formula & space group & system & functional & workfunction [eV] \\
\hline
FeCoNi & I4mm & (100) surface, 4.9 Å film & DFT-PBEsol & 4.6 \\